Simulation summary

[TASK on r²SCAN geometries] BAs:Se (F-43m, [Se] = 1.1×10²¹ cm⁻³, 3.12% of the As sublattice), neutral dopants arranged periodically, fixed undoped r2SCAN cell, without spin-orbit interaction (remark: not checked against measurements): Fermi-surface band velocity as a fraction of the undoped band's, corrected for folding by the dopant superlattice = 0.95, unfolded spectral weight at the Fermi level = 86 %, fraction of the band's weight on selenium at the Fermi surface = 7.0 %, projected weight of the undoped band on the atom to be replaced, at the Fermi surface = 1.8 %
[HSE06 on r²SCAN geometries] ZnSe (F-43m) with N on 6.25% of the Se sites (1.4×10²¹ cm⁻³), periodic array of neutral dopants, at the undoped r2SCAN lattice, no spin-orbit coupling (remark: not checked against measurements): Fermi-surface band velocity as a fraction of the undoped band's, corrected for folding by the dopant superlattice = 0.95, unfolded spectral weight at the Fermi level = 93 %, fraction of the band's weight on nitrogen at the Fermi surface = 4.2 %, projected weight of the undoped band on the atom to be replaced, at the Fermi surface = 5.0 %
[LAK on r²SCAN geometries] AlAs:C (F-43m, [C] = 1.4×10²¹ cm⁻³, 6.25% of the As sublattice), neutral dopants arranged periodically, fixed undoped r2SCAN cell, without spin-orbit interaction (remark: not checked against measurements): Fermi-surface band velocity as a fraction of the undoped band's, corrected for folding by the dopant superlattice = 0.99, unfolded spectral weight at the Fermi level = 89 %, fraction of the band's weight on carbon at the Fermi surface = 1.7 %, projected weight of the undoped band on the atom to be replaced, at the Fermi surface = 5.1 %
[TASK on r²SCAN geometries] ZnTe (F-43m) with Li replacing 3.12% of the Zn atoms (5.6×10²⁰ cm⁻³), non-SOC calculation, ordered array of charge-neutral dopants, undoped r2SCAN+rVV10 cell parameters (remark: not checked against measurements): Fermi-surface band velocity as a fraction of the undoped band's, corrected for folding by the dopant superlattice = 0.97, unfolded spectral weight at the Fermi level = 97 %, fraction of the band's weight on lithium at the Fermi surface = 0.3 %, projected weight of the undoped band on the atom to be replaced, at the Fermi surface = 0.5 %
[TASK on r²SCAN geometries] GaAs:Tl (F-43m, [Tl] = 1.4×10²¹ cm⁻³, 6.25% of the Ga sublattice), neutral dopants arranged periodically, fixed undoped r2SCAN cell, without spin-orbit interaction (remark: not checked against measurements): folding-corrected conduction band slope dE/dk relative to the undoped band's, at the energy one electron per dopant would fill up to = 0.99, unfolded conduction-band spectral weight at the Fermi level expected for one electron per dopant = 82 %, Tl character of the conduction band at the Fermi level corresponding to one electron per dopant = 15 %, conduction-band character from the original atom on the dopant site before substitution, at the one-electron-per-dopant Fermi level = 3.9 %
[r²SCAN] α-Ga2O3:Ce (R-3c) with Ce_Ga on 3.12% of Ga sites, 1.3×10²¹ cm⁻³, neutral dopants arranged periodically, fixed undoped r2SCAN cell, without spin-orbit interaction (remark: not checked against measurements; dopant states pin the Fermi level, so the carrier count is an estimate): folding-corrected conduction band slope dE/dk relative to the undoped band's, at the energy one electron per dopant would fill up to = 0.97, unfolded conduction-band spectral weight at the Fermi level expected for one electron per dopant = 89 %, Ce character of the conduction band at the Fermi level corresponding to one electron per dopant = 3.6 %, conduction-band character from the original atom on the dopant site before substitution, at the one-electron-per-dopant Fermi level = 1.6 %
[r²SCAN] Zn2SnO4 (P4122) with Zr at 3.1×10²¹ cm⁻³ on 25% of Sn sites, neutral dopants arranged periodically, fixed undoped r2SCAN cell, without spin-orbit interaction (remark: not checked against measurements): folding-corrected conduction band slope dE/dk relative to the undoped band's, at the energy one electron per dopant would fill up to = 1.03, unfolded conduction-band spectral weight at the Fermi level expected for one electron per dopant = 87 %, Zr character of the conduction band at the Fermi level corresponding to one electron per dopant = 2.5 %, conduction-band character from the original atom on the dopant site before substitution, at the one-electron-per-dopant Fermi level = 5.5 %
[LAK on r²SCAN geometries] 1.4×10²¹ cm⁻³ Be-doped InAlP2 (P-4m2 host, In-site dopant fraction 12.5%), ordered-alloy model without spin-orbit coupling, periodic arrangement of neutral dopant atoms, undoped bulk r2SCAN cell dimensions (remark: not checked against measurements): Fermi-surface band velocity as a fraction of the undoped band's, corrected for folding by the dopant superlattice = 1.01, unfolded spectral weight at the Fermi level = 96 %, fraction of the band's weight on beryllium at the Fermi surface = 1.4 %, projected weight of the undoped band on the atom to be replaced, at the Fermi surface = 2.2 %
[TASK on r²SCAN geometries] ZnO:Bi (P6₃mc) with [Bi] = 5.9×10²⁰ cm⁻³ (1.39% of Zn sites), neutral dopants arranged periodically, fixed undoped r2SCAN cell, without spin-orbit interaction (remark: not checked against measurements): Fermi-surface band velocity as a fraction of the undoped band's, corrected for folding by the dopant superlattice = 0.94, unfolded spectral weight at the Fermi level = 91 %, fraction of the band's weight on bismuth at the Fermi surface = 1.9 %, projected weight of the undoped band on the atom to be replaced, at the Fermi surface = 0.7 %
[LAK on r²SCAN geometries] MgZnO2:F (space group Pmc2₁) with F substituting 3.12% of O, [F_O] = 1.3×10²¹ cm⁻³, ordered alloy, periodic array of neutral dopants, site beside 2 Mg and 2 Zn, at the undoped r2SCAN lattice, site symmetry m, no spin-orbit coupling (remark: not checked against measurements; another form is close in energy, and other methods may prefer it): Fermi-surface band velocity as a fraction of the undoped band's, corrected for folding by the dopant superlattice = 0.98, unfolded spectral weight at the Fermi level = 96 %, fraction of the band's weight on fluorine at the Fermi surface = 1.6 %, projected weight of the undoped band on the atom to be replaced, at the Fermi surface = 2.0 %
[LAK on r²SCAN geometries] InGaZnO4 (R3m) with Si on 4% of the Zn sites (4.9×10²⁰ cm⁻³), crystal with Ga and Zn in separate layers, periodic array of neutral dopants, at the undoped r2SCAN lattice, site symmetry m, no spin-orbit coupling (remark: not checked against measurements): Fermi-surface band velocity as a fraction of the undoped band's, corrected for folding by the dopant superlattice = 0.99, unfolded spectral weight at the Fermi level = 96 %, fraction of the band's weight on silicon at the Fermi surface = 0.2 %, projected weight of the undoped band on the atom to be replaced, at the Fermi surface = 0.3 %
[LAK on r²SCAN geometries] ZnSe (F-43m) with Na replacing 1.56% of the Zn atoms (3.4×10²⁰ cm⁻³), neutral dopants arranged periodically, fixed undoped r2SCAN cell, without spin-orbit interaction (remark: not checked against measurements): Fermi-surface band velocity as a fraction of the undoped band's, corrected for folding by the dopant superlattice = 0.86, unfolded spectral weight at the Fermi level = 83 %, fraction of the band's weight on sodium at the Fermi surface = 0.2 %, projected weight of the undoped band on the atom to be replaced, at the Fermi surface = 0.4 %
[r²SCAN] InSb (F-43m) with Be replacing 1.56% of the In atoms (2.3×10²⁰ cm⁻³), non-SOC calculation, ordered array of charge-neutral dopants, undoped r2SCAN+rVV10 cell parameters (remark: not checked against measurements): Fermi-surface band velocity as a fraction of the undoped band's, corrected for folding by the dopant superlattice = 0.99, unfolded spectral weight at the Fermi level = 99 %, fraction of the band's weight on beryllium at the Fermi surface = 0.2 %, projected weight of the undoped band on the atom to be replaced, at the Fermi surface = 0.3 %
[TASK on r²SCAN+rVV10 geometries] 2H-phase WSe2 (P63/mmc) with 4.17% Fe-for-W substitution (dopant concentration 6.7×10²⁰ cm⁻³), bulk layered host, neutral dopant superlattice, pristine r2SCAN+rVV10 lattice constants, dopant site symmetry -6m2, without spin-orbit coupling (remark: not checked against measurements; another form is close in energy, and other methods may prefer it): folding-corrected conduction band slope dE/dk relative to the undoped band's, at the energy one electron per dopant would fill up to = 0.93, unfolded conduction-band spectral weight at the Fermi level expected for one electron per dopant = 78 %, Fe character of the conduction band at the Fermi level corresponding to one electron per dopant = 11 %, conduction-band character from the original atom on the dopant site before substitution, at the one-electron-per-dopant Fermi level = 3.2 %
[r²SCAN on r²SCAN+rVV10 geometries] 2H-phase WSe2 (P63/mmc) with 1% S-for-Se substitution (dopant concentration 3.2×10²⁰ cm⁻³), layered bulk, periodic dopants (q = 0), undoped r2SCAN+rVV10 cell, w/o SOC (remark: not checked against measurements): folding-corrected conduction band slope dE/dk relative to the undoped band's, at the energy one electron per dopant would fill up to = 0.99, unfolded conduction-band spectral weight at the Fermi level expected for one electron per dopant = 100 %, S character of the conduction band at the Fermi level corresponding to one electron per dopant = 0.3 %, conduction-band character from the original atom on the dopant site before substitution, at the one-electron-per-dopant Fermi level = 0.3 %
[r²SCAN] Br_Se-doped wurtzite CdSe (P63mc, 6.25% of Se sites, 1.1×10²¹ cm⁻³), non-SOC calculation, ordered array of charge-neutral dopants, undoped r2SCAN+rVV10 cell parameters (remark: not checked against measurements): Fermi-surface band velocity as a fraction of the undoped band's, corrected for folding by the dopant superlattice = 0.99, unfolded spectral weight at the Fermi level = 95 %, fraction of the band's weight on bromine at the Fermi surface = 3.8 %, projected weight of the undoped band on the atom to be replaced, at the Fermi surface = 3.4 %
[r²SCAN] InGaZnO4 (R3m) with Lu on 6.25% of the In sites (7.7×10²⁰ cm⁻³), crystal with Ga and Zn in separate layers, periodic array of neutral dopants, at the undoped r2SCAN lattice, no spin-orbit coupling (remark: not checked against measurements): folding-corrected conduction band slope dE/dk relative to the undoped band's, at the energy one electron per dopant would fill up to = 1, unfolded conduction-band spectral weight at the Fermi level expected for one electron per dopant = 98 %, Lu character of the conduction band at the Fermi level corresponding to one electron per dopant = 0.5 %, conduction-band character from the original atom on the dopant site before substitution, at the one-electron-per-dopant Fermi level = 1.8 %
[HSE06 on r²SCAN geometries] AlP:S (F-43m, [S] = 1.5×10²¹ cm⁻³, 6.25% of the P sublattice), neutral dopants arranged periodically, fixed undoped r2SCAN cell, without spin-orbit interaction (remark: not checked against measurements): Fermi-surface band velocity as a fraction of the undoped band's, corrected for folding by the dopant superlattice = 1.03, unfolded spectral weight at the Fermi level = 95 %, fraction of the band's weight on sulfur at the Fermi surface = 4.2 %, projected weight of the undoped band on the atom to be replaced, at the Fermi surface = 2.6 %
[r²SCAN] α-Ga2O3:Si (R-3c) with Si_Ga on 6.25% of Ga sites, 2.6×10²¹ cm⁻³, neutral dopants arranged periodically, fixed undoped r2SCAN cell, without spin-orbit interaction (remark: not checked against measurements): Fermi-surface band velocity as a fraction of the undoped band's, corrected for folding by the dopant superlattice = 0.97, unfolded spectral weight at the Fermi level = 96 %, fraction of the band's weight on silicon at the Fermi surface = 1.3 %, projected weight of the undoped band on the atom to be replaced, at the Fermi surface = 3.2 %
[LAK on r²SCAN geometries] Zn2SnO4 (P4122) with Sb on 25% of the Sn sites (3.1×10²¹ cm⁻³), periodic array of neutral dopants, at the undoped r2SCAN lattice, no spin-orbit coupling (remark: not checked against measurements): Fermi-surface band velocity as a fraction of the undoped band's, corrected for folding by the dopant superlattice = 0.93, unfolded spectral weight at the Fermi level = 83 %, fraction of the band's weight on antimony at the Fermi surface = 21 %, projected weight of the undoped band on the atom to be replaced, at the Fermi surface = 5.7 %
[LAK on r²SCAN geometries] In2O3 (Ia-3) doped with iodine to 4.8×10²⁰ cm⁻³ (1.04% of the oxygen sites), neutral dopants arranged periodically, fixed undoped r2SCAN cell, without spin-orbit interaction (remark: not checked against measurements): Fermi-surface band velocity as a fraction of the undoped band's, corrected for folding by the dopant superlattice = 0.99, unfolded spectral weight at the Fermi level = 97 %, fraction of the band's weight on iodine at the Fermi surface = 0.8 %, projected weight of the undoped band on the atom to be replaced, at the Fermi surface = 0.4 %
[TASK on r²SCAN geometries] InSb (F-43m) with O on 3.12% of the Sb sites (4.5×10²⁰ cm⁻³), periodic array of neutral dopants, at the undoped r2SCAN+rVV10 lattice, no spin-orbit coupling (remark: not checked against measurements; its carriers are neither clearly free nor bound): folding-corrected conduction band slope dE/dk relative to the undoped band's, at the energy one electron per dopant would fill up to = 0.73, unfolded conduction-band spectral weight at the Fermi level expected for one electron per dopant = 58 %, O character of the conduction band at the Fermi level corresponding to one electron per dopant = 2.0 %, conduction-band character from the original atom on the dopant site before substitution, at the one-electron-per-dopant Fermi level = 1.6 %
[HSE06 on r²SCAN geometries] hexagonal AlN (P63mc) with S substituting for 2.78% of the N atoms (1.3×10²¹ cm⁻³), neutral dopants repeated periodically, r2SCAN lattice constants of the undoped host, site symmetry m (C_s), SOC neglected (remark: not checked against measurements): folding-corrected conduction band slope dE/dk relative to the undoped band's, at the energy one electron per dopant would fill up to = 0.94, unfolded conduction-band spectral weight at the Fermi level expected for one electron per dopant = 83 %, S character of the conduction band at the Fermi level corresponding to one electron per dopant = 2.5 %, conduction-band character from the original atom on the dopant site before substitution, at the one-electron-per-dopant Fermi level = 0.9 %
[TASK on r²SCAN geometries] AlAs (F-43m) with Mg on 6.25% of the Al sites (1.4×10²¹ cm⁻³), periodic array of neutral dopants, at the undoped r2SCAN lattice, no spin-orbit coupling (remark: not checked against measurements): Fermi-surface band velocity as a fraction of the undoped band's, corrected for folding by the dopant superlattice = 0.92, unfolded spectral weight at the Fermi level = 76 %, fraction of the band's weight on magnesium at the Fermi surface = 1.4 %, projected weight of the undoped band on the atom to be replaced, at the Fermi surface = 1.0 %